Computed values

compound & symmetry & functional & isochoric specific heat at 298 K [J/(g K)] \\
\hline
FeH2P2O7 & #15 & r2SCAN+U & 0.725 \\